Calculated properties

Ag2AlF5 in P4/mmm, tetragonal by RPBE (remark: doubtful: the cell is unstable against strain in DFT) => bulk modulus K 37 GPa
SrCa7 in P-6m2, hexagonal by PET-OMAD-S (machine-learned potential) => bulk modulus K 17 GPa
Ca3CoTiO6 in R-3c, rhombohedral by CHGNet 0.3.0 (machine-learned potential) => bulk modulus K 103 GPa
MgCdZn2O4 in Amm2, orthorhombic by PBEsol => bulk modulus K 113 GPa
In4Sb3As in P-43m, cubic by PET-OMat-S (machine-learned potential) => bulk modulus K 37 GPa
FeRu in C2/m, monoclinic by SevenNet-l3i5 (machine-learned potential) => bulk modulus K 274 GPa
ZnCd3Te2Se2 in Fmm2, orthorhombic by Stillinger-Weber (force field) => bulk modulus K 52 GPa
Mo2CrN3 in P-6m2, hexagonal by MACE-MPA-0 (machine-learned potential) => bulk modulus K 392 GPa